Calculated properties

r²SCAN+rVV10 gives CaSn2S5 (calcium tin sulfide) (space group Pmmn) a hole eff. mass (directional harmonic avg.) of 0.815 m_0. LDA predicts that a (010) slab of Mg2CdS2Se (space group Cmc2_1) (d_slab = 10.7 Å) (remark: doubtful: it includes the strain energy of another functional's geometry) has a surface energy γ of 0.55 J/m^2. MACE-MPA-0 (machine-learned potential) gives intermetallic Fe2PdNi (space group I4/mmm) a wavenumber of the lowest-lying optical phonon at the Brillouin zone centre (negative if imaginary) of 143.8 cm^-1. r²SCAN gives ordered Cd0.6Hg0.4S0.4Te0.6 (space group Cm) a lattice constant a of 23.23 Å, a b-axis lattice constant of 4.466 Å, a lattice parameter c of 6.237 Å, a ρ of 6.313 g/cm³, a mean nearest-neighbour (NN) spacing of 2.673 Å and a β (conventional cell) of 105.5 deg. GGA-PBEsol predicts that a neutral O vacancy in Sr2Bi2O2Te3 (space group C2/m) (27-atom cell, chemical potentials of the pure elements) has a formation energy of 3.63 eV. PET-OMat-S (machine-learned potential) predicts that CaCo2B2N (space group I4/mmm) has a mean atomic volume of 10.5 Å³/atom. r²SCAN gives a neutral Pd vacancy (site 3 of 5) in VCrPd14 (space group P4/mmm) (32-atom cell) (remark: doubtful) a net spin magnetisation per cell of 7.574 μ_B. revTPSS predicts that Sb incorporated on the Ti sublattice in AgCrTiS4 (silver chromium titanium sulfide) (space group I2_12_12_1) (1-in-4 replacement) (remark: doubtful) has a net spin magnetisation per cell of 0.076 μ_B and a highest spin moment of any atom of 2.798 μ_B.